Computed values

We ran PBE on Os2Ni3Si2O12 (C2/m, no. 12) and found that its bulk elastic modulus is 248 GPa.
We ran r2SCAN on Fe2SnS4 (I4) and found that its max. atomic moment is 3.25 μB, its magnetisation μ_0M is 0.00 T and its energy of the lowest non-ferromagnetic order relative to the ferromagnetic state is -581 meV per magnetic atom.
When Mn5Cu4F18 (P1, no. 1) is calculated with r2SCAN, the calculated density is 4.45 g/cm^3, the E_hull (compound itself excluded from the hull) is 28 meV per atom and the cohesive energy is 4.17 eV/atom.
We ran r2SCAN on CoPuH8 (Fm-3m, no. 225) and found that its max. atomic moment is 4.95 μB, its magnetisation μ_0M is 0.00 T, its Fermi-level spin polarization magnitude is 0.0 % and its energy of the lowest non-ferromagnetic order relative to the ferromagnetic state is -62.3 meV per magnetic atom.
We ran PBE on La3BaO4Cl4 (P4mm, no. 99) and found that its calculated density is 5.05 g/cm^3, its E_hull (compound itself excluded from the hull) is 120 meV per atom, its cohesive energy is 5.58 eV/atom and its DOS at E_F is 0.65 per eV per atom.
We ran PBE on Ta2WOs (P42/mmc) and found that its volume per atom is 16.7 Å3/atom.
We ran G0W0 with the Bethe-Salpeter equation (from r2SCAN) on cristobalite-type BPO4 (I-4) and found that its lowest zero-momentum exciton energy E_X (G0W0/BSE) is 10.26 eV and its calculated electron–hole binding energy counted in the optical gap E_opt is 1.28 eV.
We ran HSE06 on AlO2H (Fdd2, no. 43) and found that its ΔE_f is -2.35 eV/atom. In experiments on AlO2H (boehmite, Cmcm), the formation enthalpy is -1000 kJ/mol, or -2.591 eV/atom (298 K).